First-principles data

Crystal, Space group, Case, Method, Remark, Result
4-layer stack of WSi2N4 in AbBcBbA BcCaCcB CaAbAaC BcCaCcB stacking, -, "site letters run upward through the stack, cations lowercase and anions uppercase", rev-vdW-DF2, not checked against measurements; this method probably binds layers somewhat too strongly, interlayer binding energy (per interface) 23.63 meV/Å²
decomposition of adsorbed Co(CH3C(O)CC(CH3)O)(acac) to adsorbed Co(acac) and CH3C(O)CC(CH3)O fragments on CoSi2(110) with Co/Si termination, -, acac: acetylacetonate, optB88-vdW//rev-vdW-DF2, "the same calculation in rev-vdW-DF2 missed its lab check; the barrier may be too low, as DFT didn't follow the whole path; the barrier may be far too high, as the path may not begin at the reactant's lowest pose", activation barrier from the adsorbed reactant 0.53 eV
Ga-Zn-O in the amorphous phase (Ga:Zn at. ratio 1:1), -, "O atom (bonded to 1 Ga and 2 Zn; 3.72 Å from the defect) at an O vacancy holding one H (charge -1; as H on metal; the missing O was bonded to 1 Ga and 3 Zn; nearest metals Zn at 1.7 Å, Ga at 1.7 Å, Zn at 1.8 Å, Zn at 2.1 Å and Zn at 3.7 Å)", LAK on r²SCAN geometries, such values missed their lab check; a learned potential made the glass; it may ionize in a larger cell; metals trap two of the electrons, quadrupole coupling C_Q of ¹⁷O 5.67 MHz
"hydroxylated monoclinic ZrO2(-111), with 4.5 bridging OH per nm²", -, "C atom (bonded to 3 H and C; one of 3 alike) of intact adsorbed (3-aminopropyl)triethoxysilane, coverage 0.75 per nm²", HSE06 ΔSCF on r²SCAN+rVV10 geometries, not checked against measurements; a bond of the surface opens, core-level C 1s binding-energy shift (relative to C bonded to 3 H and C in gaseous APTES) -0.30 eV
cubic Y2O3, Ia-3, "Sb on Y's site, on the Y site with 6 O neighbours at a mean 2.28 Å, net spin 1 μB at charge -3 and 0 μB at charge -4", DD-r²SCAN, it has rearranged away from the named sites; one charge is never the lowest (negative U); the same atoms are lower as another defect, transition level above valence band (-3/-4) 5.80 eV; transition level below conduction band (-3/-4) 1.02 eV
a-ZrF4, -, "ligand transfer F* + SiHCl(CH3)2 → Cl* + SiHF(CH3)2, which hands Cl to a top Zr atom (originally bonded to 6 F), lateral cell area of 1.39 nm²", rev-vdW-DF2//r²SCAN+rVV10, r2SCAN+rVV10 missed its lab check on barriers; one site of one small amorphous model, "activation barrier (from the adsorbed state) 0.71 eV; transition-state energy (relative to the separated reactants) 0.15 eV; reverse barrier (from the adsorbed products) 0.80 eV; overall barrier (largest rise from any state to a later one, desorption included) 0.71 eV"
gaseous Ru(allyl)I, -, name: (allyl)iodoruthenium, G0W0@ωB97X-D3(BJ)//ωB97X-D3(BJ), not checked against measurements, "binding energy of occupied level 1 (counted from the highest, with levels of like energy grouped) 8.0 eV; binding energy of occupied level 2 (counted from the highest, with levels of like energy grouped) 8.4 eV; binding energy of occupied level 3 (counted from the highest, with levels of like energy grouped) 8.7 eV; binding energy of occupied level 4 (counted from the highest, with levels of like energy grouped) 8.8 eV; binding energy of occupied level 5 (counted from the highest, with levels of like energy grouped) 8.8 eV; binding energy of occupied level 6 (counted from the highest, with levels of like energy grouped) 8.9 eV"
pristine W(110) slab, -, "band of the W-O stretch of O bonded to Mo and three W (mixed with the Mo-O stretch of O bonded to Mo and three W; the highest in wavenumber of 3 such; one mode per cell) at the reacting site after the step MoO2Cl* → MoO2* + Cl* (earlier: MoO2Cl2 dissociates at its bond to Cl), lateral cell size 1.1 nm²", GGA-PBEsol, "such values missed their lab check in r2SCAN+rVV10; other bonds also changed, which the equation doesn't show; the product may have lower forms", harmonic wavenumber 519 cm-1
Ir(Me-amd)(CO)2* → Ir(CH3NC(CH3)NCH2)(CO)2* + H* over Ir(111) at 23.0 preadsorbed B per nm², -, "1.61 nm² cell, Me-amd: N,N'-dimethylacetamidinate", r²SCAN+rVV10//rev-vdW-DF2, the same calculation in rev-vdW-DF2 missed its lab check on clean surfaces' barriers; the surface itself rearranges; the layer rearranges into a lower form than its reference; the search may have missed a lower arrangement of the layer; it binds differently on the clean surface, "energy of the transition state less that on the clean surface, both relative to the gas 1.57 eV"
hexagonal Ru, P63/mmc, "random substitution of ruthenium by argon, defect-to-lattice-site ratio 3.1:100", GGA-PBEsol, -, typical distance from Ar to the nearest Ar 3.25 Å; typical distance from Ar to the nearest Ru 2.56 Å; typical distance from Ru to the nearest Ru 2.59 Å
Ge(111) with 1 ML on-top Cl (one per top Ge) and 1.6 O/nm² adsorbed, -, lateral cell area of 1.25 nm², r²SCAN+rVV10, "a rebuilt layer, which a real surface needn't reach; from a provisional projection", mean ICOHP of the intact back bonds to Ge before the modification (surface Ge bonded to 1 O of the added atoms) -5.25 eV; mean ICOHP of the intact back bonds to Ge after the modification (surface Ge bonded to 1 O of the added atoms) -5.30 eV
hexagonal WC, P-6m2, "B_i migration, on the way B takes a site of C and pushes that atom out, at the highest saddle for diffusion within the (001) plane, B next to 1 C, host C displaced off the lattice sites", r²SCAN, "rough, from a coarse k-mesh", relaxation volume 7.5 Å³
the aqueous equilibrium [Ru(C3H4N2)(H2O)5]²⁺ + C3H4N2 ⇌ [Ru(C3H4N2)2(H2O)4]²⁺ + H2O, -, "ligand, in any protonation state: imidazole", ωB97M-V/SMD//B3LYP-D4 with 12 explicit outer waters, this method missed its lab check; the method's mean absolute error on like measurements is 2.5 log units, log10 of the binding constant at 25 °C 7.9; standard Gibbs energy of reaction at 25 °C -45.3 kJ/mol
amorphous Si4O5N2, -, "reaction Si-O + HBr → Si-Br + H-O of one molecule with one Si-O bond, at one 1.66 Å bond picked as typical, with the attacked Si bonded to 3 O and 1 N, and the leaving O to 2 Si at an angle of 93° to the bond", r²SCAN on r²SCAN+rVV10 geometries, "barely checked against measurements; a learned potential made the glass; probably about 0.2 eV too low, to judge by coupled cluster on molecules; the attacked bond doesn't fully break", transition-state energy (relative to the free gas and the empty glass) 2.53 eV; activation barrier (from the molecule's lowest state beside the bond) 0.77 eV
•Si≡SiO2 dangling-bond center close to the interface between SiO2 and (110)-oriented Si0.75Ge0.25 biaxially strained to Si, -, "1.4 Å into the amorphous SiO2 from interface 1, total charge 0, reaction: Si-F + H2O → Si-OH + HF", r²SCAN+rVV10 + transition-state theory with a kT/h prefactor, "one path at one site in one model; an end point may not be fully relaxed; more than one step, with one saddle converged; not checked against measurements", log10 of the zero-point-corrected reverse rate per second (at 125 °C) 2.0; log10 of the zero-point-corrected reverse rate per second (at 400 °C) 6.7
α-Al2O3, R-3c, "Ni at an interstitial site (Ni_i), charge +1, spin 1/2, about Ci symmetry, nucleus: Ni with 6 O at 2.01 to 2.13 Å and 2 Al at 2.18 Å, part of the defect and with the most spin", r²SCAN on HSE06 geometries, "transition-metal guests' couplings missed their lab check; much of the isotropic part may be the PAW potential's error; the orbital term is left out, and may be large", isotropic ⁶¹Ni hyperfine coupling a 78.8 MHz